Calculated properties

When ordered Si0.5Ge0.25Sn0.25 (P-3m1, no. 164) is calculated with HISS, the calculated largest gap near E_F is 0.713 eV and the calculated ε(lowest unoccupied) − ε(highest occupied) is 0.713 eV.